| crystal | functional | interfacial distance [Å] |
|---|---|---|
| Ni (001)/BaO-terminated BaZrO3 (001) (cubic perovskite structure) | r2SCAN+rVV10 | 2.36 |
| Fe (110)/SnO2-terminated BaSnO3 (001) (cubic perovskite structure) | r2SCAN+rVV10 | 1.82 |